crystal & space group & case & theory & result \\
\hline
CoInMgNi & F-43m & - & DFT-LDA & density of states within about 0.4 eV of the Fermi level 0.626 states/eV per atom; largest spin moment on one atom 0.000 μB \\
Ba2BrCINP & Cm & m/n superlattice, m = 1, n = 1 & DFT-LDA & formation energy -1.41 eV/atom \\
NOTi2 & P4/mmm & - & LAK & density of states within about 0.4 eV of the Fermi level 0.541 states/eV per atom \\
AsMgP & I212121 & m/n superlattice, m = 1, n = 1 & DFT (PBEsol) & bulk modulus 42 GPa \\